DFT results

At the r2SCAN meta-GGA level, Cu2GeSTe2 in Imm2, No. 44 (uniaxially strained by +1.5% along [001]) shows a mean density of states in a window of roughly ±0.2 eV centred on E_F of 0.256 states/eV per atom, a ΔE vs. the undeformed cell of 0.585 meV per atom and an axial stress under uniaxial loading (tensile positive) of 0.559 GPa.
At the SCAN level, Sr2Pd intermetallic in I4/mcm, No. 140 shows a mean density of states in a window of roughly ±0.2 eV centred on E_F of 0.444 states/eV per atom.